Simulation summary

At the r2SCAN+rVV10 level, Hf(NMe2)4 adsorbed on GaN(0001), with three Cl for every four top Ga atoms (not dissociated, surface concentration 0.95E14 cm-2) (remark: the gap nearly closes, so it's sensitive to the cell and method; the slab has an unscreened polarization field) shows a distortion energy of the surface on adsorption of 0.06 eV, an adsorbate preparation energy of 0.06 eV, an E_int between the deformed adsorbate and surface of -0.81 eV and a change in nonlocal dispersion energy on adsorption of -0.60 eV. According to r2SCAN+rVV10, adsorption of N2 on fluorinated anatase TiO2(101) bearing 5.2 terminal and 5.2 bridging F per nm² (not dissociated, surface concentration 0.86E14 cm-2) has a distortion energy of the surface on adsorption of 0.00 eV, an adsorbate preparation energy of 0.00 eV, an E_int between the deformed adsorbate and surface of -0.13 eV, a change in nonlocal dispersion energy on adsorption of -0.09 eV, a change in vibrational zero-point energy (ZPE) due to adsorption of 0.02 eV and a largest harmonic wavenumber of the adsorbed species of 2429 cm^-1. According to r2SCAN+rVV10, MeOH adsorbed on α-cristobalite SiO2(101) with 4.9 OCH3 per nm² (not dissociated, surface concentration 0.61E14 cm-2) (remark: distant slab atoms move, so it may depend on the cell's size) has a distortion energy of the surface on adsorption of 0.07 eV, an adsorbate preparation energy of 0.00 eV, an E_int between the deformed adsorbate and surface of -0.57 eV, a change in nonlocal dispersion energy on adsorption of -0.20 eV, a change in vibrational zero-point energy (ZPE) due to adsorption of 0.05 eV and a largest harmonic wavenumber of the adsorbed species of 3735 cm^-1.